First-principles data

compound & symmetry & system & theory & remark & result \\
\hline
H3PO4-assisted hydrolysis of the Si–Ge bond in the SiGe cluster model Si(GeH3)3-GeH3 in aqueous solution & - & 3 further explicit waters, etchant at 1 mol/L, direct path with no adduct & r2SCAN-D4/SMD//B3LYP-D4 & this method missed its lab check; no saddle was found, so a constrained structure stands in for it & Gibbs free energy of the first transition state (Si–O formation, Si–Ge cleavage and H transfer) relative to the separated reactants at 25 °C 144.2 kJ mol⁻¹ \\
MoN & Pnma & Re migration by the vacancy mechanism, on Mo's site, paired with a vacancy of Mo, axes b < c < a & optB86b-vdW on r2SCAN geometries & the same calculation in r2SCAN missed its lab check; the perfect host can distort, which makes this less sure & activation energy for diffusion with a frozen-in vacancy concentration 2.75 eV \\
Ge(001)-(2×1)-Cl surface & - & reaction AsH3(g) + Cl* → AsH2* + HCl(g) (exchange with a surface group; the two bonds swap partners) at a surface Sn atom next to Ge, 2.56 nm² cell & ωB97M-V//r2SCAN+rVV10 with a CCSD(T) cluster correction & not checked against measurements & activation barrier from the adsorbed state 0.89 eV; ΔE‡ measured from the infinitely separated reactants 0.65 eV; reverse barrier from the adsorbed products 0.93 eV; max(Ej − Ei) over all states i and later states j of the reaction path, including the desorbed state 0.89 eV \\
amorphous gallium zinc oxide with an atomic Ga:Zn ratio of 2:1 & - & O atom (bonded to 3 Ga; 2.98 Å from the defect) at interstitial H (charge -1; as H on metal; nearest metals Ga at 1.6 Å, Ga at 3.3 Å, Ga at 3.4 Å, Ga at 3.5 Å and Ga at 3.5 Å) & r2SCAN meta-GGA & such values missed their lab check; a learned potential made the glass; usually not the lowest form at this charge & ¹⁷O quadrupolar coupling constant C_Q 4.98 MHz; electric field gradient asymmetry parameter 0.78 \\
intermediate in the aqueous cleavage of the Al-N bond of Al(OH)2(H2O)-NHAl(OH)2(H2O) (a cluster model of AlN) by H2O2 (keeping its O-O bond) & - & 3 further explicit waters, etchant at 1 mol/L, a path on which the metal first binds the new group; at this point: with the bond whole and a new group other than water on the metal & B3LYP-D4/C-PCM & - & d(Al–N) for the bond to the leaving group 1.922 Å \\
amorphous Ga-Zn oxide (Ga:Zn = 1:2) & - & Zn atom (bonded to 4 O at 1.93 to 2.10 Å), defect-free, quenched sample 3 & LAK on r2SCAN geometries & such values missed their lab check; a learned potential made the glass & ⁶⁷Zn quadrupole coupling C_Q (eQV_zz/h) 21.0 MHz \\
4H-SiC & - & Ga incorporated on the Si sublattice adjacent to Cl incorporated on the C sublattice, 4H polytype, charge +1, spin 1/2, on the hexagonal site of C and the hexagonal site of Si, about Cs symmetry, nucleus: C with 4 Si at 1.88 to 1.90 Å, 4.39 Å from the atom with the most spin & DD-PBE0 on HSE06 geometries & - & isotropic ¹³C hyperfine coupling constant 19.1 MHz; ¹³C anisotropic hyperfine parameter b (A∥ = a + 2b) 1.73 MHz; Voronoi spin population of the atom 0.016 electrons \\
breaking of the Si–N bond of SiF2-NH by a water molecule with the aid of H3PO4 in aqueous medium (silicon nitride modeled as the ring cluster SiF2NH(SiH2NH)) & - & 3 further explicit waters, etchant at 1 mol/L, associative path & PBE0-D3(BJ)/SMD//B3LYP-D4 & this method missed its lab check; in ωB97M-V/SMD it lies below a neighboring minimum, so is no barrier from that side & ΔG‡ of TS4 (H transfer) measured from the separated reactants at 25 °C -33.3 kJ mol⁻¹ \\
zinc-blende CdTe & F-43m & H incorporated on the Te sublattice, with the pure elements as reservoirs & rev-vdW-DF2 with HSE06 band edges & not checked against measurements & formation energy with the Fermi level at midgap 2.19 eV; favoured charge state with the Fermi energy at the middle of the band gap 1 e \\
amorphous SiO2 with 4.1 OH per nm² & - & etch step (*O)2SiF2 + H(g) → (*O)SiHF2 + *O• (H• breaking the Si-O back bond, from the Si side; once the site has reacted with 1 HF), at a site with one Si that starts bonded to F at 1.57, F at 1.58, O at 1.60 and O at 1.61 Å, whose 1.61 Å bond breaks, 1.45 nm² cell & HSE06-D3(BJ)//r2SCAN+rVV10 & its electronic state is in doubt; one patch of a glass that a learned potential made; one site of one small amorphous model; other bonds change too; the surface is metastable, as it has a lower form & computed energy gap Eg of the thin slab with its surface states after reaction, before product desorption 2.73 eV \\
wurtzite GaN & P63mc & B on Ga's site next to Mn on Ga's site, in its lowest form at each charge & HSE06 hybrid DFT & not checked against measurements & relaxation volume in charge state 0 -12.4 Å^3; rate of change of formation energy with (001) in-plane biaxial tensile strain at charge 0 219 meV/%; minimum ∂E_form/∂ε over orientations, uniaxial tension along [100] with lateral relaxation, charge state 0 30 meV/%; maximum ∂E_form/∂ε over orientations, uniaxial tension along [100] with lateral relaxation, charge state 0 100 meV/% \\
regular As-As bond with added O near the interface of Al2O3 on As-terminated In0.5Ga0.5As(001) & - & 1.2 Å into the In0.5Ga0.5As from interface 1, the upper As-terminated (001) face of In0.5Ga0.5As against Al2O3 & r2SCAN meta-GGA & one site in one model; one charge is only metastable; the passivant doesn't stay bonded at the defect; the defect moves or rebonds away from this site; includes a wider rearrangement of the stack; the same calculation in HSE06 missed its lab check & thermodynamic charge-state transition energy (0/-2) from the valence band top of In0.5Ga0.5As -0.09 eV \\
the reaction SiH2Cl2* → SiHCl2* + H* on Si-terminated CoSi2(111) precovered with 9.0 Cl per nm² & - & 1.12 nm² cell & RPBE//rev-vdW-DF2 & the surface itself rearranges; the layer rearranges into a higher form than its reference, and a lower one may exist; may include a further rebuilding of the surface; a lower path may have been missed & reverse activation barrier from the separately adsorbed products 0.82 eV; apparent activation barrier, referenced to the gas-phase reactant 3.50 eV \\
polar orthorhombic HfO2 & Pca2_1 & Ta incorporated on the Hf sublattice adjacent to C incorporated on the O sublattice, charge 0, spin 1/2, on the O site with 3 Hf at a mean 2.10 Å, about C1 symmetry, nucleus: O with 2 Hf at 2.05 to 2.16 Å and 1 Ta at 2.11 Å, 2.69 Å from the atom with the most spin & HSE06 hybrid DFT & this charge is never the stable one; the electron may be partly the host's own & spin-up minus spin-down p occupation in the atom's PAW sphere 0.029 electrons \\
an extra Co atom in amorphous LaAlO3 & - & charge +3, Fermi level at mid-gap, mean over cells' lowest sites & PBEsol on r2SCAN geometries & not checked against measurements; a learned potential made the glass & dissolution energy relative to bulk Co 2.50 eV; E_sol (ref. free Co atom) -3.32 eV \\
Zr2Al2O7 glass & - & one Kr atom, at one cell's bottleneck, centred 1.89 Å from the nearest atom of the undisturbed glass, closest contact Kr to O 2.47 Å, at the transition state & r2SCAN+rVV10 & a learned potential made the glass; bonds of the glass change; a lower path may be missing & QTAIM charge of Kr -0.04 e; Δr_max of the host atoms 1.24 Å; energy cost of deforming the glass 3.51 eV; residual strain energy E_strain after removing the gas 0.81 eV \\
substitutional Mn at the Co site of the coincident-site heterointerface between Si-terminated CoSi2(111) and a two-layer graphene stack & - & one solute atom per 1.10 nm², matched at 3:7 surface cells, rotated by 10.9°, graphene strained by 0.1% and 0.1% & r2SCAN+rVV10 & not checked against measurements; an idealized interface, with no sites tried inside the graphene & E_seg at the most stable segregation site, relative to a substitutional site in bulk CoSi2 (negative if bound) -0.45 eV \\
the first transition state in the aqueous cleavage of the Si-O bond of Si(CH3)2(OH)-OSiH3 (a cluster model of a low-k organosilicate) by OH⁻ with N(CH3)4⁺ & - & 3 further explicit waters, etchant at 1 mol/L, its parts already together, associative path; at this point: Si-O forms & B3LYP-D4/C-PCM & - & d(Si–O) for the bond to the leaving group 1.707 Å; imaginary frequency magnitude 109 cm⁻¹; d(Si–O) of the forming bond 2.493 Å; forming bond–leaving group bond angle 173 deg \\
Au adatom on monolayer WSe2, biaxial tensile strain ε = 1.5%, single-adatom limit & - & - & transition-state theory on HSE06//r2SCAN+rVV10 & the same calculation in r2SCAN+rVV10 missed its lab check on barriers; the prefactor is assumed, and may be tenfold off; only a scale, as the barrier is under 3 kT & hopping rate per path in the easiest direction at 25 °C 4.9e+12 s⁻¹; hopping rate per path in the easiest direction at 100 °C 6.5e+12 s⁻¹; hopping rate per path in the easiest direction at 250 °C 9.5e+12 s⁻¹; hopping rate per path in the easiest direction at 400 °C 1.3e+13 s⁻¹ \\
the gas-phase dissociation ZrH(iPr)3⁺ (rearranged) → Zr(iPr)3 + H⁺ & - & - & ωB97M-V//ωB97X-D3(BJ) & not checked against measurements & dissociation energy D_0 9.85 eV \\
adsorbate-free Mo(110) & - & Ru atom (bonded to 5 O, and to 2 Mo of the surface) of intact adsorbed Ru(acac)3, coverage 0.65 per nm² & r2SCAN ΔSCF on r2SCAN+rVV10 geometries & its lab check passed, but had no case like this; partly dissociated, with a bond stretched by over 18%; its calibration, in a metal, may not carry over; at best metastable, as a reacted form is lower; less sure for a transition metal in a compound & BE(Ru 3d5/2) relative to the Fermi edge with single-line experimental calibration 280.33 eV \\
m-ZrO2 & - & Ta incorporated on the Zr sublattice adjacent to Ca incorporated on the Zr sublattice, charge -2, spin 1/2, about C1 symmetry, nucleus: Zr with 7 O at 1.98 to 2.34 Å, 3.9 Å from the atom with the most spin & r2SCAN on HSE06 geometries & - & Voronoi spin population of the atom 0.045 electrons \\
Si(100)-(2×1), with one OH and one H on each dimer, and every OH on the same side of the row & - & C atom (in a molecule with no bond to the surface; bonded to 3 H and C) of intact adsorbed HexSH, coverage 0.85 per nm² & HSE06 ΔSCF on r2SCAN+rVV10 geometries & its lab check passed, but had no case like this; the surface is metastable, as it has a lower form & C 1s core ionization energy (relative to the vacuum level of the surface with no adsorbate, calibrated using one experimental peak) 289.24 eV \\
hexagonal La2O3 & P-3m1 & interstitial Pt, in the lowest form on its migration path & HSE06 hybrid DFT & a rival form or path lies close; not checked against measurements & relaxation volume in charge state 0 28.1 Å^3 \\